A La-for-C substitution (LaC) in 4H-SiC (4H structure, off-center La_C(h) with charge -1 at 1 × 10²⁰ cm⁻³, phonon scattering by carriers excluded, direction-averaged) was studied in PBEsol (partly with r2SCAN force constants) + T-matrix and Boltzmann transport (remark: the same calculation in r2SCAN missed its lab check on dopants that give free carriers; the defect's scattering is probably a little low; from a small supercell, whose images affect the defect strongly), where its κph at 300 K for a 20 nm phonon-boundary scattering length equals 20.3 W/m·K, its κph at 300 K for a 100 nm phonon-boundary scattering length equals 36.8 W/m·K and its κph at 300 K for a 1000 nm phonon-boundary scattering length equals 53.7 W/m·K.